Calculated properties

Within r²SCAN, ZnCd3Ti11Mg6CsB30 (Cm) is found to have a volume of 12.1 Å³/atom.